Calculated properties

According to r²SCAN, diffusion of interstitial vanadium in cubic tantalum carbide (TaC) (Fm-3m, no. 225) has a net Bader charge of the V atom in the transition state of 0.93 e, a V magnetic moment at the saddle point of 0 μB, a V_rel (saddle point) of 20.0 Å^3, a minimum V-C distance at the transition state of 1.88 Å and a minimum V-Ta distance at the transition state of 2.07 Å.
At the r²SCAN + T-matrix and Boltzmann transport level, interstitial As in beta-Ga2O3 (C2/m) (charge +5, no free-carrier scattering, 1e20 defects/cm³) (remark: this method missed its lab check on dopants that give free carriers; the defect's scattering is probably a little low; the longest shear waves are probably too slow) shows an average rate of phonon scattering by defects at 1 THz of 2.4 ns⁻¹.
At the r²SCAN ΔSCF on r²SCAN+rVV10 geometries level, a Ge atom (in GeH3; bonded to 3 H, and to N of the surface) of reacted GeH4 (split into GeH3 (on N) and H (on Al)) on bare AlN(10-10) (coverage 1.08 per nm²) (remark: not checked against measurements; a 3p hole stands in for the 3d one; other products may be lower) shows an EB(Ge 3d5/2) − EB(Ge 3d5/2 of Ge bonded to 4 H in gas-phase GeH4) of -0.74 eV, a Ge 3d5/2 initial-state shift vs. Ge bound to 4 H in GeH4(g) of 1.13 eV and a final-state component ΔE_final of the Ge 3d5/2 shift from Ge bonded to 4 H in GeH4 gas of -1.87 eV.
According to RPBE on r²SCAN geometries, vacancy-mediated migration of Ca in hexagonal tungsten carbide (WC) (P-6m2, no. 187) (occupying the W lattice site, associated with a missing W atom) (remark: not checked against measurements; activation energies built on it missed their lab check) has an activation energy for migration within the (001) plane of 4.31 eV, an upper limit on the migration energy for diffusion in all three dimensions of 4.31 eV and an energy of the highest solute–vacancy exchange transition state above the lowest-energy solute–vacancy pair of 1.02 eV.
At the r²SCAN ΔSCF on r²SCAN+rVV10 geometries level, a C atom (bonded to 3 H and C; one of 3 alike) of intact adsorbed tBuOH on hydroxylated (-111) surface of monoclinic HfO2 with 2.3 terminal and 2.3 bridging OH groups per nm² (surface coverage 0.76 nm⁻²) (remark: its lab check passed, but had no case like this) shows a C 1s binding energy (referenced to the vacuum level of the adsorbate-free surface, calibrated to one measured line) of 289.97 eV.
According to PBEsol on rescaled r²SCAN geometries, F at a vacancy trap on the Si sublattice of cubic cobalt disilicide (CoSi2) (Fm-3m, no. 225) (remark: not checked against measurements) has a log₁₀ cv for 50% F trapping at 100 °C (cv in vacancies per host atom) of -15.2, a log₁₀ cv for 50% F trapping at 400 °C (cv in vacancies per host atom) of -8.2 and a log₁₀ cv for 50% F trapping at 800 °C (cv in vacancies per host atom) of -4.9.
At the LAK ΔSCF on r²SCAN geometries level, an In atom (neighbours O at 2.09, 2.17, 2.19, 2.21, 2.25 and 2.30 Å; nearest metal In at 3.12 Å; 2.39 Å from the defect) at interstitial H (charge +1; as a hydroxyl; nearest metals In at 2.4 Å, In at 2.6 Å, In at 2.7 Å, In at 2.8 Å and In at 3.1 Å) in amorphous phase of In-Ga-Zn-O with 10:1:1 cation stoichiometry (remark: not checked against measurements; a learned potential made the glass; without the cell's charged background, about 0.2 eV higher per unit of positive charge) shows an In 3d core-level binding energy shift relative to the In average in the defect-free film of 0.25 eV.
At the RPBE//rev-vdW-DF2 level, Al(CH3)2Cl* dissociating to Al(CH3)2* + Cl* on Al/Cu-terminated η2-CuAl(001) (b < c < a) (remark: this method puts whole depositions too far uphill) shows a ΔE_rxn (species adsorbed separately) of 0.18 eV.